{"compound": "MnNi3Zn2", "space_group": "P-3m1", "method": "DFT-r2SCAN", "density of states within about 0.4 eV of the Fermi level [states/eV per atom]": 0.376, "spin polarisation near the Fermi level [%]": -11.35, "shear modulus (Hill average) [GPa]": 74.43, "Young's modulus (Hill average) [GPa]": 193.8, "elastic constant C11 [GPa]": 300.7, "elastic constant C12 [GPa]": 110.8}
{"compound": "Sr2Cu4ZnSi3", "space_group": "P-4m2", "system": "neutral interstitial Cu, 30-atom cell", "method": "DFT-PBEsol", "density of states within about 0.4 eV of the Fermi level [states/eV per atom]": 0.386}
{"compound": "RhCo7", "space_group": "P-6m2", "method": "DFT-HSE06", "density of states within about 0.4 eV of the Fermi level [states/eV per atom]": 0.289, "spin polarisation near the Fermi level [%]": -33.93, "largest spin moment on one atom [μB]": 2.081}
{"compound": "double perovskite NaLaFeWO6", "system": "Zr incorporated on the La sublattice, 1 in 4", "method": "r²SCAN+rVV10", "density of states within about 0.4 eV of the Fermi level [states/eV per atom]": 0.165, "spin polarisation near the Fermi level [%]": -96.23, "net spin moment of the cell [μB]": 15, "largest spin moment on one atom [μB]": 3.532}
{"compound": "La6PtSe3S2", "space_group": "P-1", "system": "neutral missing La atom (next to 2 Pt, 1 S and 3 Se), 36-atom cell", "method": "DFT-HSE06", "density of states within about 0.4 eV of the Fermi level [states/eV per atom]": 0.459}
{"compound": "TiPo", "space_group": "P6_3/mmc", "system": "Sn incorporated on the Po sublattice, 1 in 18", "method": "DFT-r2SCAN", "remark": "doubtful: the cells may differ in a second way, such as a distortion that only some of them made, so their differences needn't come from the stated change", "density of states within about 0.4 eV of the Fermi level [states/eV per atom]": 1.026}
{"compound": "Ta3RhPt2", "space_group": "P4/mmm", "method": "DFT-HSE06", "density of states within about 0.4 eV of the Fermi level [states/eV per atom]": 0.500}
{"compound": "Sc4Cu2GaAl", "space_group": "R-3m", "system": "Pb substituting for Al, 1 in 4", "method": "DFT-PBEsol", "density of states within about 0.4 eV of the Fermi level [states/eV per atom]": 0.736}
{"compound": "Pd14CuBi", "space_group": "Amm2", "system": "neutral missing Pd atom (site 3 of 7), 32-atom cell", "method": "DFT-PBEsol", "density of states within about 0.4 eV of the Fermi level [states/eV per atom]": 1.303}
{"compound": "Pd7Ge", "space_group": "Fm-3m", "method": "SCAN+rVV10", "density of states within about 0.4 eV of the Fermi level [states/eV per atom]": 1.096}
{"compound": "Hf8Ti8Al31Ga", "space_group": "R3m", "method": "DFT-r2SCAN", "density of states within about 0.4 eV of the Fermi level [states/eV per atom]": 0.370}
{"compound": "Pd8In", "space_group": "I4/mmm", "method": "LDA (VWN)", "density of states within about 0.4 eV of the Fermi level [states/eV per atom]": 1.157}
{"compound": "BaAu2AgGa", "space_group": "I-4m2", "method": "DFT-r2SCAN", "density of states within about 0.4 eV of the Fermi level [states/eV per atom]": 0.403}
{"compound": "LaRhSi", "space_group": "P2_13", "method": "DFT-PBEsol", "density of states within about 0.4 eV of the Fermi level [states/eV per atom]": 0.465}
{"compound": "Ba2Au3Zn4Sn", "space_group": "P-4m2", "method": "DFT-r2SCAN", "density of states within about 0.4 eV of the Fermi level [states/eV per atom]": 0.469}
{"compound": "Sr2AlGaP4O16", "space_group": "C2/m", "method": "DFT-r2SCAN", "density of states within about 0.4 eV of the Fermi level [states/eV per atom]": 0.604, "energy of mixing from SrGaP2O8 and SrAlP2O8 in the C2/m structure [meV/atom]": 1.734}